Formula	Symmetry	System	Method	Remark	Result
Ti2HfN3	C2/m	(001) in-plane biaxial strain of -1.5%	GGA-PBEsol	-	lattice constant a 13.10 Å; lattice constant b 3.012 Å; lattice constant c 6.142 Å; density 8.878 g/cm³; mean distance to the nearest neighbour 2.090 Å; shortest distance from Ti to its first shell of neighbours 2.034 Å
In2GaAl2P5	R3m	-	GGA-PBEsol	-	energy of formation -0.37 eV/atom
Ga2NAs	R3m	-	PET-MAD-S 1.6 (machine-learned potential)	-	volume 17.2 Å³/atom
Ge2VSbTe5	P3m1	-	LDA	-	net moment 0.23 μB/atom
VFe6Si4	R-3m	-	GGA-PBE	-	largest spin moment on one atom 1.720 μB
ZnMg4O5	R-3m	-	GGA-PBEsol	-	mean electron mass 0.36 m_e
InGa2Al2N5	Cm	-	r²SCAN	doubtful	hole mass (harmonic mean over directions) 1.059 m_e
Mn2SrBaO5	Pmc2_1	magnetic ordering: ferromagnetic	TPSS	-	largest spin moment on one atom 3.536 μB